{"formula": "K3NaPd2F9", "sg": "P-3m1", "xc": "r2SCAN shifted to the HSE06 gap", "589 nm absorption coefficient due to k-conserving transitions [per μm]": 26}